Computed values

2H-SnS2 in P-3m1, sheet, 2 layers; DFT (LDA); conduction-band effective mass: 0.38 m₀
PtNiGeSi in P21/m, (010) surface, 3.6 Å film; DFT-PBEsol; E_vac − E_F: 4.41 eV
Ta3Ge2Si4, slab model of the (001) surface, thickness ≈ 13 Å, indexed as {0001} in the underlying hexagonal cell, Sn substituted for the outermost Si; DFT-PBEsol; average nearest-neighbour interatomic distance: 2.610 Å; vertical height h between the lowest and highest atoms: 12.09 Å; distance from a substituent to the closest unsubstituted atom of the slab: 2.835 Å
Tl2HF, two-dimensional crystal; revPBE (remark: doubtful); E_vac − E_VBM: 4.62 eV
WMo6 intermetallic in C2/m; DFT-r2SCAN; density of states within about 0.2 eV of the Fermi energy: 0.556 states/eV per atom
(010)-oriented ordered Sn0.5Ge0.5S surface in Cm, slab thickness = 7.9 Å; r²SCAN+rVV10 (remark: doubtful: it includes the strain energy of another functional's geometry); specific surface energy: 0.25 J/m^2
hafnium zirconium carbide Hf2ZrC3 in P-3m1, (10-10) surface, slab thickness = 5.7 Å; DFT-PBE; density of states within about 0.2 eV of the Fermi energy: 0.675 states/eV per atom
ordered Zr0.5Ti0.5Si2 in F222; DFT-PBE; lattice parameter along the a axis: 4.966 Å; b-axis lattice constant: 8.491 Å; unit-cell parameter c: 8.808 Å; crystal density: 4.497 g/cm3; average nearest-neighbour interatomic distance: 2.608 Å; minimum interatomic distance: 2.589 Å
ordered W0.5Mo0.5SSe in P-6m2, Sb dopant on a Se site, 1 of 8 replaced; rev-vdW-DF2; substitution energy: 2.15 eV
BiSbSe3 in R3m, two-dimensional crystal, 3-layer; DFT (LDA); theoretical minimum direct energy gap: 0.224 eV
(110)-oriented zincblende AlP surface, slab thickness = 5.8 Å; DFT-PBE; average nearest-neighbour interatomic distance: 2.353 Å; distance between the top and bottom atomic planes of the slab: 4.257 Å; minimum interatomic distance: 2.334 Å
(100)-oriented ordered Hf0.5Zr0.5Au2 surface in C2/m, slab thickness = 8.7 Å; DFT-PBEsol; theoretical energy gap: 0.00 eV